Computed values

compound; space group; observed; theory; result
La2SrGe2Si; Cmcm; -; r2SCAN meta-GGA; "density ρ 5.50 g/cm³; decomposition energy (negative if stable) 54 meV per atom; cohesive energy (E_coh) 4.48 eV atom⁻¹; D(E_F) 0.52 per eV per atom"
GaZnCuSrS4; I-4; -; r2SCAN meta-GGA; "density ρ 4.14 g/cm³; decomposition energy (negative if stable) 96 meV per atom; cohesive energy (E_coh) 3.85 eV atom⁻¹"
CuNd3SiS7; P6_3; density = 4.901 g/cm³ (hexagonal, X-ray density from lattice parameters); r2SCAN meta-GGA; "density ρ 4.78 g/cm³; decomposition energy (negative if stable) -58 meV per atom"
YGeAsTe; R3m; -; r²SCAN+D4; "density ρ 5.68 g/cm³; decomposition energy (negative if stable) 181 meV per atom"
CdHg3Se4; Pmn2_1; -; r²SCAN+rVV10; "density ρ 7.40 g/cm³; decomposition energy (negative if stable) 25 meV per atom; cohesive energy (E_coh) 2.14 eV atom⁻¹"
GdSiPN4; I-4; -; r2SCAN meta-GGA; "density ρ 5.28 g/cm³; decomposition energy (negative if stable) 97 meV per atom; cohesive energy (E_coh) 5.71 eV atom⁻¹"
Al10Zn7Mg4; P-3; -; r2SCAN meta-GGA; "density ρ 4.00 g/cm³; decomposition energy (negative if stable) 44 meV per atom; cohesive energy (E_coh) 2.57 eV atom⁻¹; D(E_F) 0.35 per eV per atom"
emplectite CuBiS2; -; density = 6.38 g/cm³ (emplectite, 298 K); r²SCAN+rVV10; "density ρ 6.48 g/cm³; decomposition energy (negative if stable) -3 meV per atom; cohesive energy (E_coh) 3.58 eV atom⁻¹"
Al2LiAsS2; Cmc2_1; -; r2SCAN meta-GGA; "density ρ 2.64 g/cm³; decomposition energy (negative if stable) 26 meV per atom; cohesive energy (E_coh) 4.09 eV atom⁻¹"
full-Heusler AlTaFe2; Fm-3m; -; r2SCAN meta-GGA; "density ρ 10.52 g/cm³; decomposition energy (negative if stable) -36 meV per atom; cohesive energy (E_coh) 5.51 eV atom⁻¹"
PtNi2; P2_1/m; -; r2SCAN meta-GGA; "density ρ 13.88 g/cm³; cohesive energy (E_coh) 5.07 eV atom⁻¹; D(E_F) 0.788 per eV per atom"
copper aluminum disulfide; Pna2_1; CuAlS2 (chalcopyrite, I-42d): density = 3.47 g/cm³; r²SCAN+rVV10; "density ρ 3.52 g/cm³; decomposition energy (negative if stable) 7 meV per atom; cohesive energy (E_coh) 4.47 eV atom⁻¹"